First-principles data

SnSi2Ge [#156] was studied in optB88-vdW (remark: doubtful), where its density of states within about 0.4 eV of the Fermi level equals 0.078 states/eV per atom.